Calculated properties

SiO2 (amorphous, dried, strained exposed Si, 1.4 free OH/nm²), reaction [C6H5N]H* + Hf(NMe2)4 → [C6H5N]Hf(NMe2)3* + HNMe2 (Hf(NMe2)4 = tetrakis(dimethylamido)hafnium) at a full inhibitor layer of aniline (bound by aniline → C6H6N* + H*; 1.4 per nm²), surface cell area 1.45 nm², p = 10 Pa by transition-state theory on optB88-vdW//r2SCAN+rVV10 (remark: not checked against measurements; a higher saddle may lie on the way; an unconfirmed saddle; one patch of a glass that a learned potential made; the slab has a lower form; with estimated vibrations) → log10(net TOF / s⁻¹) at 150 °C, without competing reactions -4.9, log10(net TOF / s⁻¹) at 250 °C, without competing reactions -1.5, log10(net TOF / s⁻¹) at 350 °C, without competing reactions -1.4
tungsten (110) surface with an ordered (2×1) oxygen adlayer in three-fold hollows at half-monolayer coverage, reaction C3H9Si* → CH3* + C2H6Si* at a full inhibitor layer of (dimethylamino)trimethylsilane (bound by SiMe3(NMe2) → SiC3H9* + C2H6N*; 1.2 per nm²), A = 1.70 nm² per cell by transition-state theory on optB88-vdW//r2SCAN+rVV10 (remark: r2SCAN+rVV10 missed its lab check on layers' densities and losses; faster ways of decomposing weren't searched; the product can fall back, so it assumes a further step that takes 1 s; the products may lie far above their lowest places; with estimated vibrations) → log10(net TOF / s⁻¹) at 150 °C, without competing reactions -9.4, log10(net TOF / s⁻¹) at 250 °C, without competing reactions -7.4, log10(net TOF / s⁻¹) at 350 °C, without competing reactions -6.3, log10(net TOF / s⁻¹) at 450 °C, without competing reactions -5.5
amorphous HfO2 with 6.7 OH per nm², carrying the product of Ru(dmbd)(CO)3 → Ru(dmbd)(CO)2* + CO, reaction Ru(dmbd)(CO)2* + H2 → RuH(CO)2(dmbd·H)*, 1.19 nm² cell, gas at 10 Pa by transition-state theory on rev-vdW-DF2//r2SCAN+rVV10 (remark: not checked against measurements; one patch of a glass that a learned potential made; the precursor's own reaction is doubtful) → log10(net TOF / s⁻¹) at 150 °C, without competing reactions -15.4, log10(net TOF / s⁻¹) at 250 °C, without competing reactions -12.0, log10(net TOF / s⁻¹) at 350 °C, without competing reactions -9.7, log10(net TOF / s⁻¹) at 450 °C, without competing reactions -8.5
pristine (100) surface of TiN, reaction Ru(EtCp)2 → C14H17Ru* + H* (by C-H scission, on the surface's metal atoms; Ru(EtCp)2 = bis(ethylcyclopentadienyl)ruthenium) at a full inhibitor layer of 1-octanethiol (bound by OctSH → C8H17S* + ½ H2; 5.6 per nm²), surface cell area 1.78 nm², p = 10 Pa by transition-state theory on rev-vdW-DF2//r2SCAN+rVV10 (remark: not checked against measurements; from a constrained structure, not a true saddle; its electronic state is in doubt; with estimated vibrations) → Arrhenius parameter Ea for the rate constant from the adsorbed state at 250 °C 7.12 eV, log10 of the rate constant from the adsorbed state in s⁻¹ at 250 °C -55.1